First-principles data

crystal & symmetry & case & theory & remark & result \\
\hline
CoAu$_3$Al$_6$ & P3m1 & substitutional Cd on the Au site (Cd$_\text{Au}$) (next to 7 Al), 1 in 12 & DFT-PBEsol & - & mean density of states in a window of roughly ±0.4 eV centred on E$_F$ 0.262 states/eV per atom \\
HfV$_2$SnS$_8$ & Pm & 2D form, 1 layer & rVV10 & - & WF 6.1 eV \\
MgZrN$_2$ & I4$_1$/amd & (110) facet, 7.9 Å film & DFT-HSE06 & - & E$_{surf}$ 2.8 J/m² \\
Ga$_5$AlP$_4$As$_2$ & Cm & - & DFT-r2SCAN & - & E$_f$ -0.5 eV per atom \\
Ni$_2$Zr$_2$Ge$_3$ & P2$_1$/m & substitutional Au on the Ni site (Au$_\text{Ni}$), 1 in 8 & DFT-PBEsol & - & mean density of states in a window of roughly ±0.4 eV centred on E$_F$ 0.487 states/eV per atom \\
Ti$_2$VSn & - & (110) thin film, about 12 Å thick (on the ordered crystal's own axes), with Pb for the outermost Sn & DFT-r2SCAN & doubtful: the cells may be in different spin or electronic states, so their differences needn't come from the stated change & net magnetization 0.4 μ_B/atom \\
Sc$_4$RhCu$_2$Ga & R$\bar{3}$m & (10$\bar{1}$0) facet, 6.6 Å film & DFT-HSE06 & doubtful: it includes the strain energy of another functional's geometry & E$_{surf}$ 1.6 J/m² \\
cubic aluminum arsenide & - & substitutional Nb on the Al site (Nb$_\text{Al}$), 1 in 27 & DFT-r2SCAN & - & a 5.692 angstrom; mean dopant–neighbour distance over the 4 closest atoms 2.550 angstrom; relative variation of the volume per atom 0.698 % \\
BaNi$_3$Ga$_2$ & P$\bar{1}$ & - & HSEsol & - & mean density of states in a window of roughly ±0.4 eV centred on E$_F$ 0.440 states/eV per atom \\
Pd$_4$Cu$_3$Ga$_2$ & P$\bar{3}$m1 & (10$\bar{1}$0) facet, 7.2 Å film & PET-OMat-S (machine-learned potential) & - & E$_{surf}$ 1.4 J/m² \\
Co7Cu & Fm-3m & - & mBEEF & - & mean density of states in a window of roughly ±0.4 eV centred on E$_F$ 0.845 states/eV per atom; near-E$_F$ spin polarization -69.30 %; maximum site-projected spin moment 1.845 Bohr magnetons \\
stannite-type Cu2HgSnTe4 & - & lead on the tin site, 1 in every 4 substituted & optPBE-vdW & doubtful: it includes the strain energy of another functional's geometry & energy of substitution 0.3 eV \\
Sc3Ru2Ir & - & (10-10) film, about 8 Å thick ({211} on the underlying cubic axes), with Rh for the outermost Ir & DFT-HSE06 & - & mean density of states in a window of roughly ±0.2 eV centred on E$_F$ 0.357 states/eV per atom \\
MnNi4Si4Ge2 & C2 & - & r²SCAN+rVV10 & - & mean density of states in a window of roughly ±0.4 eV centred on E$_F$ 0.350 states/eV per atom; near-E$_F$ spin polarization -10.55 %; maximum site-projected spin moment 4.087 Bohr magnetons \\
Zr$_3$Cr$_8$Al & P3m1 & neutral Zr-site vacancy (V$_\text{Zr}$) (next to 12 Cr and 4 Zr), 36-atom cell, from the pure elements & DFT-PBEsol & - & E$_f$ 4.8 eV \\
SrFeGa$_4$ & Pmma & substitutional Si on the Ga site (Si$_\text{Ga}$) (4-fold site), 1 in 16 & DFT-r2SCAN & doubtful: a label or description may not fit the structure that was computed & energy of substitution 0.0 eV \\
Ti$_6$AlCdP & P$\bar{6}$2c & - & DFT-PBEsol & - & atomic volume 16 Å3/atom \\
MnFe$_7$ & I4/mmm & (100) facet, 5.9 Å film & vdW-DF2 & - & mean density of states in a window of roughly ±0.2 eV centred on E$_F$ 1.358 states/eV per atom; near-E$_F$ spin polarization -0.65 %; maximum site-projected spin moment 2.531 Bohr magnetons \\
NaAcTe$_2$ & R$\bar{3}$m & (11$\bar{2}$0) facet, 7.1 Å film & DFT-HSE06 & - & mean nearest-neighbour distance 3.196 angstrom; geometric slab thickness excluding atomic radii 4.797 angstrom; separation of the closest pair of atoms 3.149 angstrom \\
Pb$_8$Se$_3$Te$_5$ & P2/m & neutral Pb-site vacancy (V$_\text{Pb}$) (site 3 of 5), 32-atom cell, from the pure elements & DFT (LDA) & doubtful: it includes the strain energy of another functional's geometry & E$_f$ 2.3 eV \\
In$_4$SbP$_3$ & P$\bar{4}$3m & - & DFT-r2SCAN & - & E$_f$ -0.3 eV per atom \\
MgCdS$_2$ & P$\bar{4}$m2 & neutral S-site vacancy (V$_\text{S}$), 32-atom cell & GW (G₀W₀@HSE06) & - & computed maximum gap around the Fermi energy 3.692 eV; computed energy gap between occupied and unoccupied states 3.692 eV \\
CsK2Cu3Sb2 & R-3m & neutral K interstitial, 32-atom cell, from the pure elements & DFT-PBEsol & doubtful & E$_f$ 0.5 eV \\
AlNiTe$_2$Br$_2$ & P$\bar{1}$ & - & rev-vdW-DF2 & - & mean density of states in a window of roughly ±0.4 eV centred on E$_F$ 0.325 states/eV per atom \\